Q: What does r2SCAN give for Al1 Ga1 N2 V4 (P-6m2)?
A: The magnetic moment is 0.0 μB/atom.

Task: estimate the r²SCAN+rVV10 result for CsCl-type strontium oxide.
Answer: magnetic moment 0.0 μB/atom

Q: What does r2SCAN give for BaMg(CO3)2 (barium magnesium carbonate) (R-3c)?
A: The magnetic moment is 0.0 μB/atom.

Q: What does r2SCAN give for Ti5Sn2N3 (R-3m)?
A: The magnetic moment is 0.0 μB/atom.